Calculated properties

CuAu-type GaInAs₂, Hᵢ–S_As pair, In and Ga in alternate (001) planes (the real alloy is mostly random), charge 0, atom: As with 2 Ga at 2.45 to 2.46 Å and 2 In at 2.61 to 2.64 Å, 3.0 Å from the defect by r2SCAN → ground-state Bader charge of As -0.70 e, Bader charge difference Δq of As (defective minus pristine crystal) -0.01 e